{"formula": "silicon at the Σ5 (310)[001] symmetric tilt grain boundary in fcc iridium", "case": "most open Ir substitutional site, solute coverage 1/0.94 nm⁻²", "xc": "r2SCAN", "remark": "this method missed its lab check", "solute segregation energy, referenced to a substitutional site in bulk Ir (negative values favour segregation) [eV]": -0.06}